Computed values

1. MgCu2GeSe4 in I-4: SCAN (remark: doubtful: it includes the strain energy of another functional's geometry) formation enthalpy -0.5 eV atom⁻¹
2. SnFr2Cl4 in I4/mmm: rMS-RPBEl formation enthalpy -1.5 eV atom⁻¹
3. CePdBi in P63/mmc: DFT-r2SCAN formation enthalpy -0.9 eV atom⁻¹
4. Zr3MgP in Pm-3m: MS2 (remark: doubtful: it includes the strain energy of another functional's geometry) formation enthalpy -0.4 eV atom⁻¹
5. Zr3S5Se in R3: BEEF-vdW formation enthalpy -1.6 eV atom⁻¹
6. BaNiCu in P-6m2: DFT-PBEsol formation enthalpy 0.1 eV atom⁻¹
7. Zr3Si3N8 in R-3m: RPA@r2SCAN formation enthalpy -1.0 eV atom⁻¹
8. Rh3W in Pm-3m: DFT-HSE06 (remark: doubtful: it includes the strain energy of another functional's geometry) formation enthalpy -0.3 eV atom⁻¹
9. AuCu4 in I4/m: PET-OMAD-S (machine-learned potential) formation enthalpy 0.0 eV atom⁻¹
10. ZnNiCoGe in I-4m2: DFT-PBEsol formation enthalpy -0.2 eV atom⁻¹
11. Al2WNbTi2 in I4mm: r2SCAN-L formation enthalpy -0.3 eV atom⁻¹
12. Sr2PbSe3 in P-3m1: DFT-r2SCAN formation enthalpy -1.8 eV atom⁻¹
13. CuNiLuLa in Amm2: DFT (LDA) formation enthalpy -0.3 eV atom⁻¹
14. Ga2Al2PBi3 in R3m: DFT-r2SCAN formation enthalpy -0.1 eV atom⁻¹
15. ScAg2BO4 in I-4: SevenNet-0 (machine-learned potential) formation enthalpy -1.8 eV atom⁻¹
16. HgPt4 in R-3m: DFT-r2SCAN formation enthalpy 0.1 eV atom⁻¹